Within DD-PBE0 on HSE06 geometries, the hydrogen-titanium pair (H$_{i}$–Ti$_{Hf}$) in ordered Hf$_{0.5}$Zr$_{0.5}$O$_2$ in Pc (polar orthorhombic polymorph, (001) planes occupied alternately by hafnium and zirconium, defect with net charge 0, electron spin 1/2 and symmetry close to C1) is found to have a net spin on all the H atoms of 0.01 electrons, a net spin on all the Hf atoms of 0.00 electrons, a net spin on all the O atoms of 0.07 electrons, a net spin on all the Ti atoms of 0.90 electrons and a net spin on all the Zr atoms of 0.01 electrons.